compound; case; functional; shortest bond from adsorbate F to surface Mo [Å]; shortest bond from adsorbate Hf to surface O [Å]; largest change in Hf-F bond length on adsorption [Å]
HfF4 on p(2×1)-O/Mo(110), 0.5 ML O in threefold hollows; 0.89 intact molecules per nm²; r²SCAN+rVV10; 2.29; 2.24; 0.152